Within binary-encounter-Bethe (BEB) theory on Hartree-Fock orbitals with an ωB97M-V threshold, gaseous MoO(Me-amd)2 (name: bis(N,N'-dimethylacetamidinato)oxomolybdenum) (remark: not checked against measurements; Hartree-Fock's electronic state may differ from DFT's) is found to have a 50 eV total electron ionisation (EI) cross-section of 31.5 Å², a 70 eV total electron ionisation (EI) cross-section of 33.9 Å², a 100 eV total electron ionisation (EI) cross-section of 33.5 Å², a 200 eV total electron ionisation (EI) cross-section of 27.2 Å², a 500 eV total electron ionisation (EI) cross-section of 16.2 Å² and a 1000 eV total electron ionisation (EI) cross-section of 9.88 Å².
Within transition-state theory on HSE06-D3(BJ)//r2SCAN+rVV10, tricarbonyl(trimethylenemethane)ruthenium adsorbed on a full inhibitor layer of tris(dimethylamino)(methyl)silane (bound by SiMe(NMe2)3 + H* → SiC5H15N2* + C2H7N; 0.7 per nm²) on methylated a-SiO2 slab modeling SiOCH, bearing 2.8 Si-CH3 groups and 1.4 OH groups per nm² (supercell area of 1.45 nm²) (remark: not checked against measurements; one patch of a glass that a learned potential made; the slab may have a lower form; with estimated vibrations) is found to have a log10 of the molecular desorption rate constant in s⁻¹ at 150 °C of 11.3 and a log10 of the molecular desorption rate constant in s⁻¹ at 250 °C of 12.5.
Within r2SCAN with spin–orbit coupling + Boltzmann transport with a constant mean free path, Ba7Al4Ge9 [Fmm2] (r2SCAN structure, axes c < a < b) (remark: the same calculation in r2SCAN missed its lab check; so anisotropic that a polycrystal's value can lie far from the mean) is found to have a n_H(295 K) from the magnitude of the mean Hall coefficient of 1.22 ×10²² cm⁻³ and a Hall mobility per nm of mean free path at 295 K of 0.815 cm²/Vs.
the reaction CF3C(O)2CC(CF3)O* → CF3C(O)CC(CF3)O* + O* on Rh(211) was studied in r2SCAN+rVV10//rev-vdW-DF2 (remark: the same calculation in rev-vdW-DF2 missed its lab check; the slab's lower magnetic state isn't used), where its activation energy from the adsorbed reactant equals 0.49 eV.
Within DFT (r2SCAN), an O atom (bonded to 2 In and 2 Zn at 1.97 to 2.26 Å) in low-density non-crystalline InGaZnO4 (mass density 5.24 g/cm³) (pristine, quenched model 7) (remark: such values missed their lab check; a learned potential made the glass) is found to have a C_Q(¹⁷O) of -1.79 MHz and an EFG tensor asymmetry of 0.84.
Within B2GP-PLYP-D3(BJ)//ωB97X-D3(BJ), the gas-phase dissociative electron attachment e⁻ + SiFBrI → SiFI + Br⁻ (remark: not checked against measurements) is found to have a reaction threshold energy from thermochemistry at 0 K of -1.06 eV.
The reaction Hf(NEtMe)4 → C12H31HfN4* + H* (by C-H scission; Hf(NEtMe)4 = tetrakis(ethylmethylamido)hafnium) at a full inhibitor layer of aniline (bound by aniline → C6H6N* + ½ H2; 1.9 per nm²), less one molecule per cell, on clean Ru(0001) (supercell area of 1.57 nm²) was studied in optB88-vdW//r2SCAN+rVV10 (remark: not checked against measurements), where its transition-state level, with the zero of energy at the separated reactants equals -1.78 eV, its activation barrier relative to the adsorbed state equals 0.63 eV, its transition-state destabilization by the inhibitor (positive if raised), inhibited minus uninhibited surface at their respective best sites equals 0.84 eV and its reaction energy to the adsorbed products, relative to the separated reactants equals -2.42 eV.
Within r2SCAN-D4//ωB97X-D3(BJ), the gas-phase dissociative ionization e⁻ + HfCl2(NMe2)2 → HfCl(NMe2)2⁺ + Cl + 2 e⁻ (remark: not checked against measurements) is found to have a reaction threshold energy from thermochemistry at 0 K of 11.45 eV.
A Zn atom (with a share of the trapped electrons; neighbours O at 1.99, 1.99 and 2.17 Å; nearest metal Ga at 2.51 Å; 1.54 Å from the defect) at an O vacancy (charge 0; the missing O was bonded to 1 Ga and 2 Zn; nearest metals Zn at 1.5 Å, Ga at 1.6 Å, Zn at 1.8 Å, Zn at 3.4 Å and In at 3.6 Å) in amorphous indium gallium zinc oxide with an atomic ratio of In:Ga:Zn = 1:1:4 was studied in LAK on r2SCAN geometries (remark: such values missed their lab check; a learned potential made the glass; the sign means little, as η is near 1), where its nuclear quadrupole coupling constant C_Q of ⁶⁷Zn equals 18.0 MHz and its EFG tensor asymmetry equals 0.95.
an isolated pair of neutral K and Sb atoms (lowest electronic state found, head-on collision, by centre-of-mass energy) was studied in scalar-relativistic Hartree-Fock (remark: not checked against measurements), where its closest-approach distance at 1 eV equals 2.607 Å, its closest-approach distance at 3 eV equals 2.299 Å, its closest-approach distance at 10 eV equals 1.846 Å, its closest-approach distance at 30 eV equals 1.493 Å, its closest-approach distance at 100 eV equals 1.153 Å and its closest-approach distance at 300 eV equals 0.856 Å.
Within RPBE//rev-vdW-DF2, the reaction NiCp2(g) + 2 SiH3N(CH3)2(g) → NiSi2(s) + 2 CpH(g) + 2 HN(CH3)2(g) + H2(g) (remark: this method missed its lab check, putting depositions too far uphill) is found to have a reaction energy without zero-point or thermal corrections of -1.79 eV, a reaction free energy at 200 °C with each gas at 1 bar of -2.72 eV, a reaction free energy at 300 °C with each gas at 1 bar of -2.95 eV and a reaction free energy at 400 °C with each gas at 1 bar of -3.18 eV.
Within DFT (r2SCAN), F at the asymmetric 52.2° grain boundary (3 -4 0)/(2 -11 10) (Σ75) in bcc Mo (lowest arrangement found, 2.69 solute atoms per nm²) (remark: not checked against measurements; the solute changed the boundary's structure; a lower structure may exist) is found to have a mean E_seg per solute from the lowest-energy site in bulk Mo, negative if bound of -3.48 eV.
Within rev-vdW-DF2, an ordered monolayer of the amine C18H39N (R-NH2 → RNH2*, R = octadecyl) on clean Co(0001) (surface density 5.44 molecules per nm², 2 in each cell) (remark: this kind of calculation missed its lab check; such tilts were far too large) is found to have an average tail tilt angle from the surface normal of 20.5 deg.
Within ωB97M-V without VV10//ωB97X-D3(BJ), gaseous Ba(OH)2 (name: dihydroxobarium) (remark: not checked against measurements) is found to have a mean static electronic polarisability of 6.76 Å3.
Within r2SCAN-D4//PBE0-D3(BJ), the gas-phase reaction Ni(dmamp)2 + HF → NiF(dmamp) + Hdmamp (dmamp: 1-dimethylamino-2-methyl-2-propoxo) (remark: not checked against measurements; the saddle lies below the separated products; a ground state's spin is unsure; the program warned about an electronic state; the reactants first form a complex; the products need a change of spin; the barrier from the reactants' complex may be much higher) is found to have an enthalpy of activation, ΔH‡, at T = 298 K for a single step, with separated reactants as the zero of enthalpy of -27.1 kJ mol⁻¹.
Within HSE06-D3(BJ)//r2SCAN+rVV10, the reaction Hf(HCOO)3* + Cl* → Hf vacancy + HfCl(HCOO)3(g) at a top Hf atom (originally bonded to 4 O and 3 Cl) on surface-chlorinated monoclinic HfO2(-111) (Cl coverage: 9.2 atoms/nm²) (cell area 1.31 nm²) (remark: not checked against measurements; includes the strain of a crowded layer; may include a rearrangement of the surface) is found to have an energy required for desorption of the etch product of 3.40 eV.